Computed values

According to GGA-PBEsol, GdIr<sub>2</sub>Ga<sub>2</sub> intermetallic [I4/mmm, no. 139] (uniaxial [001] strain of -2%) has a wavenumber of the lowest-lying optical phonon at the Brillouin zone centre (negative if imaginary) of 82.37 1/cm.
At the SCAN+rVV10 level, Al<sub>3</sub>Zr intermetallic [P4/mmm, no. 123] shows a density of states within about 0.2 eV of the Fermi energy of 0.670 states/eV per atom.
According to evGW0@r²SCAN, B<sub>2</sub>NP [P-4m2, no. 115] (biaxially strained by -3% in the (110) plane) has a calculated direct gap E<sub>g</sub>,dir of 2.133 eV.
According to r²SCAN, Zn2GeSiN4 [I-4] has a V/N of 10.8 Å^3/atom.